First-principles data

Compound; Space group; Method; Density of states within about 0.4 eV of the Fermi energy [states/eV per atom]; DOS spin polarization near E_F [%]; Largest on-site spin moment [μ_B]
rhombohedral LiSr₃IrO₆; #167; PBEsol; 0.375; -55.14; 0.806